Simulation summary

ZrFeCo (Imma) by DFT (r2SCAN) -> net magnetic moment 0.9 μB/atom